Calculated properties

At the r2SCAN molecular dynamics level, one impact of a neutral 25 eV Ar atom on α-cristobalite SiO2(101), Si–H coverage 4.9 nm⁻² (incident along the normal, on a line that passes 0.66 Å from H 0.8 Å above the top and 1.16 Å from Si 0.5 Å below the top, slab at 0 K) (remark: not checked against measurements; one trajectory, not a mean) shows an angle of reflection θr of Ar relative to the normal of 41 ° and a lab-frame scattering angle of reflected Ar w.r.t. its incident direction of 139 °.